a-SiO2 (4.1 OH/nm²), reaction O-H* + Hf(MeCp)2Me2 → O-Hf(MeCp)2Me* + CH4 (Hf(MeCp)2Me2 = dimethylbis(methylcyclopentadienyl)hafnium) at a full inhibitor layer of (dimethylamino)trimethylsilane (bound by SiMe3(NMe2) + H* → SiC3H9* + C2H7N; 2.8 per nm²), less one molecule per cell,, A = 1.45 nm², P = 10 Pa
functional: transition-state theory on optB88-vdW//r²SCAN+rVV10
remark: not checked against measurements; one patch of a glass that a learned potential made; the slab has a lower form; with estimated vibrations
Arrhenius activation energy at 250 °C, relative to the adsorbed state: 1.09 eV
lg(k/s⁻¹) for the reaction starting from the adsorbed state, 250 °C: 1.7
base-10 logarithm of the reverse rate coefficient in s⁻¹ at 250 °C: -6.0
log10 of the reaction probability at 250 °C: -6.9